Computed values

When the (110) orthorhombic NaAl$_{4}$W$_{3}$Re$_{4}$O$_{27}$ surface (Pmc2$_{1}$) is calculated with r2SCAN, the E$_{surf}$ is 1.1 J/m^2.
We ran r2SCAN+rVV10 on cubic CdIn$_{6}$As$_{4}$Se$_{4}$ (F$\bar{4}$3m) and found that its density ρ is 5.39 g/cm³ and its cohesive energy is 3.17 eV per atom.
When the (100) orthorhombic Ga$_{2}$Al$_{5}$P$_{5}$S$_{3}$ surface (Pmc2$_{1}$) is calculated with r2SCAN, the E$_{surf}$ is 0.6 J/m^2.
When hexagonal MoOs$_{6}$ (P6$_{3}$/m) is calculated with r2SCAN, the total magnetic moment per atom is 0.0 μ_B/atom.